DFT results

## Fe7Ni (space group R-3m), neutral Fe vacancy (site 2 of 4), 32-atom cell, Fe-rich
WC results
remark: doubtful: it includes the strain energy of another functional's geometry
formation energy E_f: 2.05 eV

## Ca2AgAl7 (space group No. 21), Cd atom occupying an Al lattice site (site 4 of 5), 1 in 21
DFT-HSE06 results
ΔE_sub: 0.14 eV

## (100)-oriented AgCd2AlSe4 surface (space group No. 121), 12.0 Å film
DFT (LDA) results
CBM depth below vacuum: 5.17 eV

## CoGa2Al6 (space group Immm), (001) surface, 6.2 Å film
DFT (LDA) results
vacuum work function: 4.50 eV